crystal & case & method & remark & result \\
\hline
interfacial H in the Mo(110)/N-TiN(111) coincidence interface (N-terminated TiN) & solute coverage 1 atom per 0.98 nm², 14:13 coincidence cell, 0.8° rotation, TiN strained 0.2% and -2.7% & r²SCAN & this method missed its lab check; an idealized interface, with no sites tried inside the TiN; the fracture surfaces are metastable & Rice-Wang strengthening energy per solute atom (positive = strengthening, negative = embrittling), solute remaining on the TiN surface -1.31 eV; change in work of separation per unit area, solute on the TiN fracture surface -0.21 J/m² \\
non-crystalline Al2O3 with 7.2 OH groups per square nanometre and Ru(EtCp) grafted onto O by reaction of 1,1′-diethylruthenocene with a surface O-H group (EtCpH eliminated) & reaction Ru(EtCp)* + H2 → RuH* + EtCpH, 1.11 nm² supercell & rev-vdW-DF2//r2SCAN+rVV10 & not checked against measurements; a lower path may exist; a structure isn't fully relaxed; one patch of a glass that a learned potential made; the reference surface relaxed to a lower form; the slab has a lower form & ΔE‡ relative to the separated reactants 1.09 eV \\
gaseous Ir(O)H2⁻ & anion of: dihydridooxoiridium & ωB97M-V//ωB97X-D3(BJ) & - & spin multiplicity of the lowest electronic state 1 \\
GaN(0001), with three Cl for every four top Ga atoms & etch step *GaCl + *N + HF(g) + HF(g) → *GaCl-F + *N-H + HF(g) (HF splitting its H-F bond over GaCl and N, with a second HF as the proton's relay), at a site where one N atom starts bonded to Ga at 1.93, Ga at 1.94, Ga at 1.95, Ga at 1.98 Å, 1.05 nm² cell & ωB97M-V//r2SCAN+rVV10 & not checked against measurements; other bonds change too; the polar slab has an unscreened field & co-adsorption energy of both molecules before reaction (negative if bound) -0.97 eV; lowest reaction energy found among the sites, separated reactants to separated products 0.40 eV \\